Formula; Case; Functional; d_min(Ti–O) [Å]; Longest Ti-O bond distance [Å]; Ti(surface)-Cl(adsorbate) bond distance [Å]
bare anatase TiO2(101); "surface Ti atom (bonded to 5 O, and to Cl of the adsorbate; 0.8 Å below the adsorbate-free surface's top heavy atom) beside intact adsorbed HCl, coverage 0.86 per nm²"; r²SCAN+rVV10; 1.81; 2.05; 2.85